binding of the C$_3$H$_3$N$_2$⁻ anion to [Pb(H$_2$O)$_6$]²⁺ yielding [Pb(C$_3$H$_4$N$_2$)(OH)(H$_2$O)$_2$]⁺ + 3 H$_2$O in water, ligand, in any protonation state: pyrazole; r2SCAN-D4/SMD//B3LYP-D4 with 12 explicit outer waters (remark: the same calculation in ωB97M-V/SMD missed its lab check; the method's mean absolute error on like measurements is 1.9 log units); decadic logarithm of the complexation constant at 25 °C: 7.4
aqueous complexation of [Bi(H$_2$O)$_8$]³⁺ with the dianion HPO$_4$²⁻ yielding [Bi(H$_2$PO$_4$)(OH)(H$_2$O)$_4$]⁺ plus 3 H$_2$O, ligand, in any protonation state: phosphate; PBE0-D3(BJ)/SMD//B3LYP-D4 with no outer waters (remark: the same calculation in ωB97M-V/SMD missed its lab check; the method's mean absolute error on like measurements is 8.8 log units); decadic logarithm of the complexation constant at 25 °C: 23.1
[Fe(H$_2$O)$_6$]³⁺ + NH$_3$ ⇌ [Fe(NH$_3$)(H$_2$O)$_5$]³⁺ + H$_2$O in water; LC-ωPBE-D3(BJ)/SMD//B3LYP-D4 with no outer waters (remark: the same calculation in ωB97M-V/SMD missed its lab check; the method's mean absolute error on like measurements is 8.8 log units); decadic logarithm of the complexation constant at 25 °C: 8.4
C$_7$H$_6$N$_2$ binding to [Co(H$_2$O)$_6$]²⁺ in water (giving [Co(C$_7$H$_6$N$_2$)(H$_2$O)$_5$]²⁺ + H$_2$O), ligand, in any protonation state: benzimidazole; ωB97M-V/SMD//B3LYP-D4 with no outer waters (remark: this method missed its lab check; the method's mean absolute error on like measurements is 8.1 log units); decadic logarithm of the complexation constant at 25 °C: 1.9; standard molar Gibbs energy of reaction at 25 °C: -10.8 kJ/mol
aqueous equilibrium [SnF3]⁻ + F⁻ ⇌ [SnF4]²⁻; PBE0-D3(BJ)/SMD//B3LYP-D4 with 12 explicit outer waters (remark: the same calculation in ωB97M-V/SMD missed its lab check; the method's mean absolute error on like measurements is 2.2 log units); decadic logarithm of the complexation constant at 25 °C: -3.7
the aqueous equilibrium [TiCl5(H2O)]⁻ + Cl⁻ ⇌ [TiCl6]²⁻ + H2O; ωB97M-V/SMD//B3LYP-D4 with 12 explicit outer waters (remark: this method missed its lab check; the method's mean absolute error on like measurements is 1.8 log units); decadic logarithm of the complexation constant at 25 °C: -4.9; standard molar Gibbs energy of reaction at 25 °C: 27.9 kJ/mol
binding of the C$_5$H$_7$O$_2$⁻ anion to [Cd(H$_2$O)$_7$]²⁺ yielding [Cd(C$_5$H$_7$O$_2$)(H$_2$O)$_4$]⁺ + 3 H$_2$O in water, ligand, in any protonation state: acetylacetonate; ωB97M-V/SMD//B3LYP-D4 with 12 explicit outer waters (remark: this method missed its lab check; the method's mean absolute error on like measurements is 1.8 log units); decadic logarithm of the complexation constant at 25 °C: 5.6; standard molar Gibbs energy of reaction at 25 °C: -32.0 kJ/mol
aqueous equilibrium [Ru(H2O)6]³⁺ + C10H12N2O8⁴⁻ ⇌ [Ru(C10H12N2O8)(H2O)]⁻ + 5 H2O, ligand, in any protonation state: ethylenediaminetetraacetate; LC-ωPBE-D3(BJ)/SMD//B3LYP-D4 with no outer waters (remark: the same calculation in ωB97M-V/SMD missed its lab check; the method's mean absolute error on like measurements is 8.8 log units); decadic logarithm of the complexation constant at 25 °C: 77.7
the aqueous equilibrium [Ga(H2O)6]³⁺ + C7H5O2⁻ ⇌ [Ga(C7H5O2)(H2O)5]²⁺ + H2O, ligand, in any protonation state: benzoate; PBE0-D3(BJ)/SMD//B3LYP-D4 with no outer waters (remark: the same calculation in ωB97M-V/SMD missed its lab check; the method's mean absolute error on like measurements is 8.8 log units); decadic logarithm of the complexation constant at 25 °C: 14.3
binding of F⁻ to [CoF$_3$(H$_2$O)$_3$] in water to give [CoF$_4$(H$_2$O)$_2$]⁻ and H$_2$O; LC-ωPBE-D3(BJ)/SMD//B3LYP-D4 with no outer waters (remark: the same calculation in ωB97M-V/SMD missed its lab check; the method's mean absolute error on like measurements is 8.8 log units); decadic logarithm of the complexation constant at 25 °C: 11.7
reaction [Ni(C$_6$H$_4$O$_2$)(H$_2$O)$_4$] + C$_6$H$_4$O$_2$²⁻ ⇌ [Ni(C$_6$H$_4$O$_2$)$_2$(H$_2$O)$_2$]²⁻ + 2 H$_2$O in aqueous solution, ligand, in any protonation state: catecholate; r2SCAN-D4/SMD//B3LYP-D4 with 12 explicit outer waters (remark: the same calculation in ωB97M-V/SMD missed its lab check; the method's mean absolute error on like measurements is 1.9 log units); decadic logarithm of the complexation constant at 25 °C: 7.4
reaction of [In(H$_2$O)$_6$]³⁺ with CH$_2$N$_5$⁻ in water to give [In(CH$_3$N$_5$)(OH)(H$_2$O)$_4$]²⁺ and H$_2$O, ligand, in any protonation state: 5-aminotetrazolate; r2SCAN-D4/SMD//B3LYP-D4 with 12 explicit outer waters (remark: the same calculation in ωB97M-V/SMD missed its lab check; the method's mean absolute error on like measurements is 1.9 log units); decadic logarithm of the complexation constant at 25 °C: 6.0
displacement of 2 H$_2$O from aqueous [Bi(H$_2$O)$_8$]³⁺ by one C$_3$H$_3$N$_2$⁻ anion to form [Bi(C$_3$H$_4$N$_2$)(OH)(H$_2$O)$_5$]²⁺, ligand, in any protonation state: imidazole; ωB97M-V/SMD//B3LYP-D4 with 12 explicit outer waters (remark: this method missed its lab check; the method's mean absolute error on like measurements is 1.8 log units); decadic logarithm of the complexation constant at 25 °C: 16.9; standard molar Gibbs energy of reaction at 25 °C: -96.3 kJ/mol
[Cd(H$_2$O)$_7$]²⁺ + C$_2$H$_3$N$_3$ = [Cd(C$_2$H$_3$N$_3$)(H$_2$O)$_5$]²⁺ + 2 H$_2$O (aqueous), ligand, in any protonation state: 1,2,4-triazole; PBE0-D3(BJ)/SMD//B3LYP-D4 with no outer waters (remark: the same calculation in ωB97M-V/SMD missed its lab check; the method's mean absolute error on like measurements is 8.8 log units); decadic logarithm of the complexation constant at 25 °C: 3.2
[YF$_5$(H$_2$O)]2- + F- = [YF$_6$]3- + H$_2$O (aqueous); LC-ωPBE-D3(BJ)/SMD//B3LYP-D4 with no outer waters (remark: the same calculation in ωB97M-V/SMD missed its lab check; the method's mean absolute error on like measurements is 8.8 log units); decadic logarithm of the complexation constant at 25 °C: 7.2
the aqueous equilibrium [In(H2O)6]³⁺ + C6H4O2²⁻ ⇌ [In(C6H4O2)(H2O)4]⁺ + 2 H2O, ligand, in any protonation state: catecholate; PBE0-D3(BJ)/SMD//B3LYP-D4 with 12 explicit outer waters (remark: the same calculation in ωB97M-V/SMD missed its lab check; the method's mean absolute error on like measurements is 2.2 log units); decadic logarithm of the complexation constant at 25 °C: 20.3
reaction [Cu(C$_3$H$_2$O$_4$)(H$_2$O)$_3$] + C$_3$H$_2$O$_4$²⁻ ⇌ [Cu(C$_3$H$_2$O$_4$)$_2$(H$_2$O)]²⁻ + 2 H$_2$O in aqueous solution, ligand, in any protonation state: malonate; ωB97M-V/SMD//B3LYP-D4 with no outer waters (remark: this method missed its lab check; the method's mean absolute error on like measurements is 8.1 log units); decadic logarithm of the complexation constant at 25 °C: 12.3; standard molar Gibbs energy of reaction at 25 °C: -70.4 kJ/mol
reaction of [Fe(H$_2$O)$_6$]³⁺ with NO$_3$⁻ in water to give [Fe(NO$_3$)(H$_2$O)$_5$]²⁺ and H$_2$O, ligand, in any protonation state: nitrate; PBE0-D3(BJ)/SMD//B3LYP-D4 with no outer waters (remark: the same calculation in ωB97M-V/SMD missed its lab check; the method's mean absolute error on like measurements is 8.8 log units); decadic logarithm of the complexation constant at 25 °C: 4.3
the aqueous equilibrium [Fe(H2O)6]³⁺ + CH4N2S ⇌ [Fe(CH4N2S)(H2O)5]³⁺ + H2O, ligand, in any protonation state: thiourea; ωB97M-V/SMD//B3LYP-D4 with no outer waters (remark: this method missed its lab check; the method's mean absolute error on like measurements is 8.1 log units); decadic logarithm of the complexation constant at 25 °C: 2.6; standard molar Gibbs energy of reaction at 25 °C: -14.6 kJ/mol
reaction of [Ru(H$_2$O)$_6$]³⁺ with CH$_2$N$_5$⁻ in water to give [Ru(CH$_3$N$_5$)(OH)(H$_2$O)$_4$]²⁺ and H$_2$O, ligand, in any protonation state: 5-aminotetrazolate; r2SCAN-D4/SMD//B3LYP-D4 with 12 explicit outer waters (remark: the same calculation in ωB97M-V/SMD missed its lab check; the method's mean absolute error on like measurements is 1.9 log units); decadic logarithm of the complexation constant at 25 °C: 14.3
NH$_3$ binding to [Mn(NH$_3$)$_5$(H$_2$O)]²⁺ in water (giving [Mn(NH$_3$)$_6$]²⁺ + H$_2$O); ωB97M-V/C-PCM//B3LYP-D4 with no outer waters (remark: the same calculation in ωB97M-V/SMD missed its lab check); decadic logarithm of the complexation constant at 25 °C: 0.6
solution-phase equilibrium HO$_2$⁻ + [Ga(HO$_2$)(H$_2$O)$_5$]²⁺ ⇌ [Ga(HO$_2$)$_2$(H$_2$O)$_4$]⁺ + H$_2$O (solvent: water), ligand, in any protonation state: peroxide; ωB97M-V/SMD//B3LYP-D4 with 12 explicit outer waters (remark: this method missed its lab check; the method's mean absolute error on like measurements is 1.8 log units); decadic logarithm of the complexation constant at 25 °C: 6.0; standard molar Gibbs energy of reaction at 25 °C: -34.3 kJ/mol
solution-phase equilibrium C$_2$H$_2$N$_3$⁻ + [Cu(H$_2$O)$_6$]²⁺ ⇌ [Cu(C$_2$H$_2$N$_3$)(H$_2$O)$_5$]⁺ + H$_2$O (solvent: water), ligand, in any protonation state: 1,2,4-triazole; ωB97M-V/SMD//B3LYP-D4 with 12 explicit outer waters (remark: this method missed its lab check; the method's mean absolute error on like measurements is 1.8 log units); decadic logarithm of the complexation constant at 25 °C: 8.3; standard molar Gibbs energy of reaction at 25 °C: -47.1 kJ/mol
aqueous equilibrium [HfCl2(H2O)5]²⁺ + Cl⁻ ⇌ [HfCl3(H2O)5]⁺; PBE0-D3(BJ)/SMD//B3LYP-D4 with no outer waters (remark: the same calculation in ωB97M-V/SMD missed its lab check; the method's mean absolute error on like measurements is 8.8 log units); decadic logarithm of the complexation constant at 25 °C: 6.9